Simulation summary

[PBE] FeB-type thorium monosilicide: net spin moment = 0.00 μB/atom
[r2SCAN] Mg2HfB4 (No. 166): net spin moment = 0.00 μB/atom
[r2SCAN] Hf5Ir2Pt9 (C2/m): net spin moment = 0.00 μB/atom
[r2SCAN] Ca2ZrNbSb2 (No. 115): net spin moment = 0.00 μB/atom
[r2SCAN] Y3MgNi2Ag (No. 59) (remark: the magnetic order is undecided): net spin moment = 0.09 μB/atom
[r2SCAN] TbScP2 (No. 166) (remark: 4f moments left out): net spin moment = 0.00 μB/atom
[r2SCAN] Y3PdAg2In3 (No. 174): net spin moment = 0.00 μB/atom
[r2SCAN] In2GaAlO6 (No. 6): net spin moment = 0.00 μB/atom
[r²SCAN+rVV10] PtPo2 (No. 164): net spin moment = 0.00 μB/atom
[r²SCAN+rVV10] Sc2CBr2 (P3m1): net spin moment = 0.00 μB/atom
[r2SCAN] Pd13Tl3 (Im-3m): net spin moment = 0.00 μB/atom
[r2SCAN] BaNiSi2 (No. 63): net spin moment = 0.00 μB/atom
[r²SCAN+rVV10] Pb2HgO2I2 (No. 12): net spin moment = 0.00 μB/atom
[r²SCAN+rVV10] Ba2ZnPN (No. 12): net spin moment = 0.00 μB/atom
[r2SCAN] LiLuO2 (No. 141): net spin moment = 0.00 μB/atom
[PBEsol] TbNi3CuZn (No. 160) (remark: 4f moments left out): net spin moment = 0.00 μB/atom
[r²SCAN+rVV10] Li2MgZrO4 (No. 13): net spin moment = 0.00 μB/atom
[PBE] Ti2Os (I4/mmm): net spin moment = 0.00 μB/atom
[r2SCAN] PaIr2Si2 (No. 139): net spin moment = 0.00 μB/atom
[r²SCAN+rVV10] BiSF (P21/m): net spin moment = 0.00 μB/atom
[PBE] Ni2Ir3Pt2Be2 (No. 139): net spin moment = 0.00 μB/atom
[PBE] CsCl-type YAu: net spin moment = 0.00 μB/atom
[optB86b-vdW] HgGa2SeS3 (No. 3): net spin moment = 0.00 μB/atom
[r²SCAN+rVV10] AgZn2GaS4 (I-4): net spin moment = 0.00 μB/atom